Computed values

compound & system & functional & remark & k$_{B}$ T² d ln k$_{des}$/dT for the gaseous product at 250 °C [eV] & common logarithm of k$_{des}$ in s⁻¹ for the volatile product at 250 °C \\
\hline
methylated amorphous SiO$_{2}$ as a model for SiOCH, with 2.8 Si–CH$_{3}$ nm⁻² and 1.4 OH nm⁻² & reaction OH* + OctPO3H2 → C8H18O3P* + H2O (OctPO3H2 = octylphosphonic acid), 2.90 nm² cell, gas at 10 Pa & transition-state theory on HSE06-D3(BJ)//r2SCAN+rVV10 & not checked against measurements; one patch of a glass that a learned potential made; the slab may have a lower form & 0.36 & 11.6 \\